Simulation summary

[rev-vdW-DF2] reaction Ni(Cp)* → Ni(cyclo[CCHCHCHCH])* + H* on Al-terminated Ni2Al3(10-11): C–H distance in the transition state, breaking bond = 1.58 Å, ν_imag of the transition state (magnitude, slab frozen) = 1382 cm⁻¹, net adsorbate charge at the transition state from Bader analysis = -2.49 e, zero-point energy correction to the forward activation energy = -0.21 eV
[rev-vdW-DF2] cyclo[CCCH2CH2CCCHCH]* + * → cyclo[CCCH2CHCCCHCH]* + H* over Ir(100): C–H distance in the transition state, breaking bond = 1.35 Å, ν_imag of the transition state (magnitude, slab frozen) = 638 cm⁻¹, net adsorbate charge at the transition state from Bader analysis = -0.65 e, zero-point energy correction to the forward activation energy = -0.17 eV
[rev-vdW-DF2] dissociation of adsorbed CH3C(CH)C(CH2)CH3 into adsorbed CH3C(CH)C(CH)CH3 and H on the Al/Ru-terminated RuAl(110) surface: C–H distance in the transition state, breaking bond = 1.62 Å, ν_imag of the transition state (magnitude, slab frozen) = 832 cm⁻¹, net adsorbate charge at the transition state from Bader analysis = -1.15 e, zero-point energy correction to the forward activation energy = -0.15 eV
[rev-vdW-DF2] reaction chd* → cyclo[CH2CHCHCHCHCH]* + H* on Mo/Si-terminated tetragonal MoSi2(110), chd: 1,3-cyclohexadiene (remark: the barrier may be too low, as DFT didn't follow the whole path): C–H distance in the transition state, breaking bond = 1.71 Å, ν_imag of the transition state (magnitude, slab frozen) = 99 cm⁻¹, net adsorbate charge at the transition state from Bader analysis = -1.03 e, zero-point energy correction to the forward activation energy = -0.10 eV
[rev-vdW-DF2] the reaction Rh(CH2CHCH2)(CO)2* → Rh(CH2CHCH)(CO)2* + H* on Si-terminated MnP-type RhSi(011) (axes b < a < c) precovered with 3.8 CH2CHCH2 per nm², 1.58 nm² cell (remark: the layer has a lower arrangement that the search missed; the barrier may be far too high, as the path may not begin at the reactant's lowest pose; the barrier may be too low, as DFT didn't follow the whole path): C–H distance in the transition state, breaking bond = 1.77 Å, ν_imag of the transition state (magnitude, slab frozen) = 725 cm⁻¹, net adsorbate charge at the transition state from Bader analysis = -1.43 e, zero-point energy correction to the forward activation energy = -0.19 eV
[rev-vdW-DF2] CH3CH2OH* → CH2CH2OH* + H* on acac-precovered Mo(110) (2.3 acac/nm²), 1.75 nm² cell, acac: acetylacetonate (remark: the layer has a lower arrangement that the search missed): C–H distance in the transition state, breaking bond = 1.53 Å, ν_imag of the transition state (magnitude, slab frozen) = 1048 cm⁻¹, net adsorbate charge at the transition state from Bader analysis = -0.35 e, zero-point energy correction to the forward activation energy = -0.15 eV
[rev-vdW-DF2] elementary step CH3CH2OH* → CH3CHOH* + H* on PF3-covered Ru(0001) with 2.9 preadsorbed PF3 per nm², 1.02 nm² of surface per periodic cell: C–H distance in the transition state, breaking bond = 1.54 Å, ν_imag of the transition state (magnitude, slab frozen) = 956 cm⁻¹, net adsorbate charge at the transition state from Bader analysis = -0.04 e, zero-point energy correction to the forward activation energy = -0.17 eV